ordered Cd0.4Hg0.6S0.2Te0.8 (Cm) (-0.8% [010] uniaxial strain) was studied in LDA, where its energy difference ΔE with respect to the unstrained lattice equals 0.282 meV/atom and its σ (uniaxial, tension positive) equals -0.355 GPa.
Within PET-MAD-S 1.6 (machine-learned potential), CaAg2Ge2 (I4/mmm) (-1% [110] uniaxial strain) is found to have an energy difference ΔE with respect to the unstrained lattice of 0.402 meV/atom and a σ (uniaxial, tension positive) of -0.643 GPa.
PdAgO2 (Pmmm) (-2% biaxial strain in the (001) plane) was studied in MACE-MPA-0 (machine-learned potential), where its energy difference ΔE with respect to the unstrained lattice equals 4.489 meV/atom and its direction-averaged in-plane stress σ_ip (positive for tension) equals -2.462 GPa.
1T-PdSe2 (-1% [0001] uniaxial strain) was studied in MACE-MPA-0 (machine-learned potential), where its energy difference ΔE with respect to the unstrained lattice equals 0.241 meV/atom and its σ (uniaxial, tension positive) equals -0.379 GPa.
Si (Ia-3) (+1% biaxial strain in the (111) plane, other dimensions held) was studied in MS1, where its energy difference ΔE with respect to the unstrained lattice equals 2.641 meV/atom and its direction-averaged in-plane stress σ_ip (positive for tension) equals 2.306 GPa.
Within PBEsol, ordered InAs0.8Sb0.2 (I-4m2) (+0.8% [001] uniaxial strain) is found to have an energy difference ΔE with respect to the unstrained lattice of 0.263 meV/atom and a σ (uniaxial, tension positive) of 0.361 GPa.
delafossite AgAlO2 (R-3m) ((0001) plane strained biaxially by +1%, remaining dimensions unchanged) was studied in PET-OMat-S+D3(BJ) (machine-learned potential), where its energy difference ΔE with respect to the unstrained lattice equals 2.521 meV/atom and its direction-averaged in-plane stress σ_ip (positive for tension) equals 3.563 GPa.
Within PBEsol+D3(BJ), ordered Cd0.25Hg0.75Te (I-42m) (under +2.25% shear between [001] and [110]) is found to have an energy difference ΔE with respect to the unstrained lattice of 0.967 meV/atom and a σ_shear of 0.434 GPa.
Within r2SCAN, K2LiScI2Br4 (I4/m) (+0.75% biaxial strain in the (110) plane) is found to have an energy difference ΔE with respect to the unstrained lattice of 0.366 meV/atom and a direction-averaged in-plane stress σ_ip (positive for tension) of 0.239 GPa.
Within PET-OMat-S (machine-learned potential), Y3AsTe2 (P-3m1) ((0001) plane strained biaxially by +1.5%, remaining dimensions unchanged) is found to have an energy difference ΔE with respect to the unstrained lattice of 5.262 meV/atom and a direction-averaged in-plane stress σ_ip (positive for tension) of 1.944 GPa.
Pb2AlNbO6 (Fm-3m) (under +3.6% shear between [001] and [110]) was studied in PBEsol, where its energy difference ΔE with respect to the unstrained lattice equals 5.210 meV/atom and its σ_shear equals 3.873 GPa.
Sc2AlN3 (I4/mmm) (uniaxial ε_[001] = +2.25%, ε_⊥ = 0) was studied in GAM, where its energy difference ΔE with respect to the unstrained lattice equals 4.557 meV/atom and its σ (uniaxial, tension positive) equals 6.279 GPa.
CaZrGeO5 (C2/c) (biaxially strained by +1.6% in the (001) plane) was studied in r2SCAN, where its energy difference ΔE with respect to the unstrained lattice equals 4.343 meV/atom and its direction-averaged in-plane stress σ_ip (positive for tension) equals 3.172 GPa.
Cu2GaBS4 (I-4) (+3% uniaxial strain along [100]) was studied in r2SCAN, where its energy difference ΔE with respect to the unstrained lattice equals 4.119 meV/atom and its σ (uniaxial, tension positive) equals 2.748 GPa.
Within PBEsol, InAlO3 (R3m) (biaxially strained by -3.6% in the (11-20) plane) is found to have an energy difference ΔE with respect to the unstrained lattice of 27.10 meV/atom and a direction-averaged in-plane stress σ_ip (positive for tension) of -10.54 GPa.
Within WC, RbAuC2 (P4/mmm) (-3% [001] uniaxial strain) is found to have an energy difference ΔE with respect to the unstrained lattice of 33.94 meV/atom and a σ (uniaxial, tension positive) of -14.98 GPa.